First-principles data

When the SiHF$_{3}$ adsorbate on Ru(0001) is calculated with detailed balance with unit sticking on optB88-vdW//rev-vdW-DF2 (remark: the same calculation in rev-vdW-DF2 missed its lab check on binding energies), the log10 of the rate constant for desorption in s⁻¹ at 200 °C is 12.5, the log10 of the rate constant for desorption in s⁻¹ at 300 °C is 12.8 and the log10 of the rate constant for desorption in s⁻¹ at 400 °C is 13.0.